Simulation summary

- La₂NiZnO₆ (C2/m, #12), neutral Zn vacancy (VZn), 40-atom cell: r²SCAN mean outward shift of the defect site's first shell of neighbours 0.037 Å, largest shift of a host atom 0.134 Å
- (10-10) MgLaPd₂Ge₂ surface (P-3m1, #164), 15.0 Å film: r2SCAN+SOC surface energy 1.43 J/m²
- JBW-type silicon dioxide: evGW@r2SCAN theoretical widest gap near the Fermi level 9.586 eV, theoretical gap between filled and empty levels 9.586 eV [experiment: SiO2 (quartz, P3121): band gap 9.0 eV (approximate)]
- FeNi₁₄Si (P4/mmm, #123), neutral Ni vacancy (VNi) (site 5 of 5), 32-atom cell: PBEsol density of states within about 0.4 eV of the Fermi level 1.313 states/eV per atom, spin polarisation near the Fermi level -44.48 %, net spin moment of the cell 17.74 μB, largest spin moment on one atom 2.800 μB
- Nb6VPt (I4/mmm), (100) surface, 9.1 Å film: r2SCAN+SOC density of states within about 0.2 eV of the Fermi level 0.962 states/eV per atom
- Sc₂Zn₂O₅ (R3m, #160), Pb at the Sc position (PbSc) (5-fold site), 1 in 8: HSE06 theoretical gap between filled and empty levels 0.651 eV, net spin moment of the cell 1 μB, largest spin moment on one atom 0.210 μB
- calcium hexafluoroplatinate (R-3, #148), Lu at the Ca position (LuCa), 1 in 4: PBEsol net spin moment of the cell 1 μB, largest spin moment on one atom 0.196 μB
- ZrS2Br2, neutral Zr vacancy in a sheet, 30-atom cell, from the pure elements: SevenNet-l3i5 (machine-learned potential) defect formation energy 6.19 eV